crystal & space group & system & functional & remark & result \\
\hline
amorphous Si3N4 with 4.3 NH2 and 4.3 NH per nm², carrying the product of N-H* + Mo(NMe2)4 → N-Mo(NMe2)3* + HNMe2 & - & reaction Mo(NMe2)3* + H2 → MoH(NMe2)2* + HNMe2, at a gas pressure of 10 Pa, in a 1.16 nm² simulation cell & transition-state theory on optB88-vdW//r2SCAN+rVV10 & not checked against measurements; its edge-sharing tetrahedra may be unusually reactive; one patch of a glass that a learned potential made; the reference surface relaxed to a lower form; the slab has a lower form & E_a(from adsorbed state, 250 °C) in the Arrhenius rate law 1.01 eV; log k (base 10, k in s⁻¹) for the surface reaction from the adsorbed state at 250 °C 3.5; log10 γ (γ = reaction probability per collision) at 250 °C -13.0 \\
rock-salt ZrN & Fm-3m & Mn on Zr's site & RPBE & not checked against measurements & isotropic elastic dipole (positive for lattice expansion) -2.8 eV \\
amorphous In-Ga-Zn oxide (In:Ga:Zn = 1:1:2) & - & Zn atom (bonded to 5 O; to 4 O without the defect; 2.60 Å from the defect) at interstitial H (charge +1; as a hydroxyl; nearest metals Zn at 2.5 Å, Zn at 2.6 Å, In at 2.8 Å, Zn at 2.8 Å and Zn at 2.9 Å) & LAK on r2SCAN geometries & such values missed their lab check; a learned potential made the glass & QCC C_Q for Zn-67 15.4 MHz \\
In-Ga-Zn oxide (amorphous, 4:2:3 metal atomic ratio) & - & O atom (bonded to 1 In and 3 Zn; 2.77 Å from the defect) at an O vacancy (charge +2; the missing O was bonded to 2 In, 1 Ga and 1 Zn; nearest metals Ga at 2.0 Å, In at 2.1 Å, In at 2.5 Å, Zn at 2.6 Å and Zn at 3.2 Å) & r2SCAN & such values missed their lab check; a learned potential made the glass & C_Q(¹⁷O) -2.91 MHz; EFG tensor asymmetry 0.88 \\